PBEsol+DMFT run on hexagonal Ca3RhIn3Ge2 (space group P-62m, #189), (10-10) face, 6.3-Å-thick slab finished: maximum PM-phase persistent d-shell moment = 0.047 Bohr magnetons, largest instantaneous d-shell magnetic moment = 1.081 Bohr magnetons, quasi-particle mass in units of the bare band mass = 1.017
MN15-L run on rhombohedral CaScAu4Al2 (space group R-3m, #166) finished: mean density of states in a window of roughly ±0.4 eV centred on E_F = 0.383 states/eV per atom
PBEsol run on Cr23C6-type Fe23B6 (space group Fm-3m, #225), O(B) defect, 1 of 6 replaced finished: substitution energy E_sub = 0.36 eV
HSE06 run on tetragonal FeWO4Cl (space group P4/nmm, #129), neutral Cl(i) defect, calculated in a cell of 28 atoms (remark: not the ground state) finished: calculated largest gap near E_F = 1.120 eV, calculated HOMO-LUMO gap = 1.069 eV, total magnetization of the cell = 19 Bohr magnetons, maximum local spin moment = 4.106 Bohr magnetons
LDA run on Ba4Sb3 (space group I-43d), Sr substituting for Ba, 1 in 16 finished: mean density of states in a window of roughly ±0.4 eV centred on E_F = 0.960 states/eV per atom
rev-vdW-DF2 run on Al2TeSeS3 (space group Cm) finished: calculated electronic band gap = 1.10 eV
PBEsol run on orthorhombic Ni8ZnSi2 (space group Immm, #71), (0 0 1) face, 5.3-Å-thick slab finished: surface energy = 2.51 J m-2
optB88-vdW run on Zn2SiO4-V, As(Zn) defect (site 2 of 3), 1 of 8 replaced finished: substitution energy E_sub = 4.37 eV
MACE-MPA-0 (machine-learned potential) run on rhombohedral CaIrGaAl (space group R3m, #160) finished: mean atomic volume = 21.0 Å3/atom
PBEsol run on orthorhombic ScNiGa2 (space group Cmcm, #63) finished: incompressibility = 120 GPa
BEEF-vdW run on tetragonal Hf4N5 (space group I4/m, #87), B(N) defect (4-fold site), 1 of 20 replaced finished: mean density of states in a window of roughly ±0.4 eV centred on E_F = 0.191 states/eV per atom
MS-B86bl run on orthorhombic VSe (space group Pnma, #62) (remark: doubtful: it includes the strain energy of another functional's geometry) finished: formation energy from the elements = -0.55 eV atom⁻¹
HSE03 run on rhombohedral Y3N2 (space group R-3m, #166), (11-20) face, 3.5-Å-thick slab finished: calculated electronic band gap = 0.00 eV
r²SCAN run on MnGaSn (space group I4/mmm) (remark: doubtful) finished: mean atomic volume = 19.0 Å3/atom
PET-MAD-S 1.6+D3(BJ) (machine-learned potential) run on monoclinic WMoSSe3 (space group P2_1/m, #11) finished: mean atomic volume = 20.1 Å3/atom
optPBE-vdW run on Ca3Mg4Ge4 (space group C2/m), Sb substituting for Ge (6-fold site), 1 in 12 finished: mean density of states in a window of roughly ±0.4 eV centred on E_F = 0.185 states/eV per atom